First-principles data

Q: What does ωB97M(2) with measured sublimation enthalpies give for the reaction MoH2(EtCp)2(g) + 28 N2O(g) → Mo(s) + 14 CO2(g) + 10 H2(g) + 28 N2(g) (remark: the same calculation in ωB97M-V missed its lab check)?
A: The reaction enthalpy at 298 K is -82.08 eV.